- amorphous InGaZnO4 of low density (5.24 g/cm³), In atom (bonded to 6 O; 3.42 Å from the defect) at interstitial H (charge -1; as H on metal; nearest metals Ga at 1.6 Å, In at 2.7 Å, Ga at 2.7 Å, Ga at 2.9 Å and Zn at 2.9 Å): LAK on r2SCAN geometries (remark: such values missed their lab check, which had only other elements; a learned potential made the glass; usually not the lowest form at this charge; the sign means little, as η is near 1) ¹¹⁵In quadrupole coupling C_Q (eQV_zz/h) 246 MHz